Simulation summary

formula, symmetry, method, calculated bandgap energy [eV]
cesium protactinium vanadium oxide (CsPaV2O8), P-3m1, HSE06, 4.74
C2H8N8O6Sr, C2/c, HSE06, 4.60
strontium molybdenum nitride (Sr3MoN4), C2/c, HSE06, 3.01
FeO(O2)(SO4), P-1, HSE06, 0.00
Mg-Sn-Bi compound Mg2Sn2Bi, P2_1/m, HSE06, 0.00
C15H20N2O, Cc, HSE06, 4.33
CaBi2O(BO3)2, Pnma, HSE06, 4.38
Ba3Np2PuO9, P-3m1, r2SCAN+U, 1.44
cesium silver magnesium sulfide (CsAgMgS2), Cmme, HSE06, 3.26
Y2Co(SO4)2(TeO3)2, P-1, HSE06, 4.59
RbK3Np2Te6, C2/m, HSE06, 1.02
KIBr6, P1, r2SCAN+rVV10, 1.58